DFT results

At the PET-OMAD-S+D3(BJ) (machine-learned potential) level, a two-dimensional crystal of ScSbTe₃ (P2/m) (number of layers: 1) shows a cleavage energy of 0.66 J/m².
According to PBE+D3(BJ), a two-dimensional crystal of CdI2-type magnesium iodide (number of layers: 1) has a cleavage energy of 0.21 J/m².
According to SevenNet-l3i5+D3(BJ) (machine-learned potential), a sheet of Tl2O (R-3m) (1 layer) has a cleavage energy of 0.40 J/m².
According to r2SCAN+D4, a two-dimensional crystal of MgSbSe₃ (R3̄) (3-layer slab) has a cleavage energy of 0.25 J/m².